{"formula": "hexagonal ordered Ba0.5Sr0.5Pt4B", "sg": "P6/mmm", "case": "Ga incorporated on the B sublattice, 1 of 6 replaced", "xc": "HISS", "density of states within about 0.4 eV of the Fermi level [states/eV per atom]": 0.341}
{"formula": "trigonal Ga2InP3", "sg": "P3m1", "case": "neutral interstitial H, 36-atom host supercell", "xc": "r2SCAN meta-GGA", "remark": "doubtful", "net spin moment of the cell [μB]": 0.251, "largest spin moment on one atom [μB]": 0.044}
{"formula": "LaCoPO", "sg": "P4/nmm", "case": "(100) surface, 5.8 Å film", "xc": "DFT-LDA", "net moment [μB per atom]": 0.00}
{"formula": "Ca6ZnAl", "sg": "C2/m", "case": "neutral Al vacancy, 32-atom cell", "xc": "r2SCAN meta-GGA", "density of states within about 0.4 eV of the Fermi level [states/eV per atom]": 0.859}
{"formula": "tetragonal Cu2S4SnZn", "sg": "I-42m", "case": "Cd incorporated on the Cu sublattice, 1 of 10 replaced", "xc": "r2SCAN meta-GGA", "substitution energy [eV]": 0.37}
{"formula": "tetragonal AgBa2In3Sn4", "sg": "P-4m2", "case": "neutral In vacancy (4-fold site), vs. pure elements, 30 atoms/cell", "xc": "HSE06 hybrid DFT", "remark": "doubtful: it includes the strain energy of another functional's geometry", "defect formation energy [eV]": 0.08}
{"formula": "(100) orthorhombic Ca2Pb surface", "sg": "Pnma", "case": "thickness t = 11.0 Å", "xc": "HSE06 hybrid DFT", "electron affinity [eV]": 2.28}
{"formula": "(100) orthorhombic InPd2 surface", "sg": "Pnma", "case": "thickness t = 11.3 Å", "xc": "WC", "computed band gap [eV]": 0.00}
{"formula": "(110) cubic AlFeIrNb surface", "sg": "F-43m", "case": "thickness t = 8.6 Å", "xc": "r²SCAN+rVV10", "density of states within about 0.2 eV of the Fermi level [states/eV per atom]": 0.647, "spin polarisation near the Fermi level [%]": -19.27, "largest spin moment on one atom [μB]": 2.641}
{"formula": "NbAu2", "sg": "P6/mmm", "case": "Mn substituting for Au, 1 in 18", "xc": "r²SCAN+rVV10", "density of states within about 0.4 eV of the Fermi level [states/eV per atom]": 0.423, "spin polarisation near the Fermi level [%]": -24.98, "largest spin moment on one atom [μB]": 3.904}
{"formula": "tetragonal O4Sn2Ti", "sg": "P42/mbc", "case": "Lu incorporated on the Ti sublattice, 1 of 4 replaced", "xc": "DFT (PBEsol)", "substitution energy [eV]": 0.41}
{"formula": "triclinic O7Sb4", "sg": "P-1", "xc": "r2SCAN meta-GGA", "hole mass (harmonic mean over directions) [m_e]": 1.698, "median energy of the optical transitions [eV]": 6.852}
{"formula": "monoclinic Br2ClCs4H", "sg": "P2/m", "case": "S incorporated on the Br sublattice (site 2 of 2), 1 of 8 replaced", "xc": "DFT (PBEsol)", "substitution energy [eV]": 2.98}
{"formula": "NiCu4Al2", "sg": "Cm", "case": "(010) surface, 8.9 Å film", "xc": "HSEsol", "density of states within about 0.2 eV of the Fermi level [states/eV per atom]": 0.249}
{"formula": "monoclinic Ge2SiY6Zn3", "sg": "C2/m", "xc": "r²SCAN+D3(BJ)", "energy of formation [eV per atom]": -0.60}
{"formula": "hexagonal GaLaRh", "sg": "P63/mmc", "case": "neutral Rh vacancy, vs. pure elements, 24 atoms/cell", "xc": "SevenNet-l3i5 (machine-learned potential)", "defect formation energy [eV]": 1.25}
{"formula": "(110) laurionite-type HIOSr surface", "case": "thickness t = 9.2 Å", "xc": "HISS", "remark": "doubtful: it includes the strain energy of another functional's geometry", "surface energy [J/m²]": 0.35}
{"formula": "B2 CoGa", "sg": "Pm-3m", "xc": "DFT (PBEsol)", "density of states within about 0.4 eV of the Fermi level [states/eV per atom]": 0.623}
{"formula": "orthorhombic Ir4ScTi2V2Y", "sg": "C222", "xc": "r2SCAN meta-GGA", "energy of formation [eV per atom]": -0.74}
{"formula": "A15 SnTa3", "case": "Sb incorporated on the Sn sublattice, 1 of 16 replaced", "xc": "HSE06 hybrid DFT", "substitution energy [eV]": -0.48}
{"formula": "Ga5Al2As5Sb2", "sg": "P1", "case": "neutral As interstitial, 28-atom cell", "xc": "r2SCAN meta-GGA", "largest shift of a host atom [Å]": 1.230}
{"formula": "Zr2AlC", "sg": "R-3m", "case": "(11-20) surface, 9.9 Å film", "xc": "vdW-DF-cx", "computed band gap [eV]": 0.00}
{"formula": "stannite-type Cu2HgSiTe4", "case": "Ge incorporated on the Si sublattice, 1 of 5 replaced", "xc": "r2SCAN meta-GGA", "lattice constant a [Å]": 6.154, "lattice constant c [Å]": 11.88, "mean distance from the doped site to its 4 nearest neighbours [Å]": 2.635, "change in volume per atom [%]": 0.460}
{"formula": "rhombohedral HfN7NbZr5", "sg": "R3m", "case": "neutral N vacancy (site 3 of 7), vs. pure elements, 42 atoms/cell", "xc": "HSE06 hybrid DFT", "remark": "doubtful: it includes the strain energy of another functional's geometry", "defect formation energy [eV]": 2.08}